formula & space group & theory & remark & magnetization M [μB per atom] \\
\hline
NaAgGa$_{2}$O$_{4}$ & I$\bar{4}$ & r²SCAN & - & 0.00 \\
SrMgH4 & Cmc21 & r²SCAN & - & 0.00 \\
Y$_{2}$Cu$_{2}$Zn & Immm & r²SCAN+rVV10 & the magnetic order is undecided & 0.07 \\
Mg$_{2}$Rh$_{3}$Al & Cmmm & r²SCAN & - & 0.00 \\
CaMg$_{2}$Bi$_{2}$ & P$\bar{3}$m1 & r²SCAN & - & 0.00 \\
ThFe$_{2}$SiC & Cmcm & r²SCAN+rVV10 & - & 0.00 \\
Mg$_{24}$Zn$_{7}$BeTe$_{32}$ & P$\bar{4}$3m & HSEsol & - & 0.00 \\
TcAs$_{4}$ & P$\bar{1}$ & r²SCAN & - & 0.00 \\